Computed values

| Crystal | Symmetry | Method | Enthalpy of mixing ΔH$_{mix}$ from the P2 end members SnGe$_3$O$_8$ and SnHf$_3$O$_8$ [meV atom⁻¹] |
|---|---|---|---|
| SnHfGe$_2$O$_8$ | #3 | r2SCAN meta-GGA | 42.84 |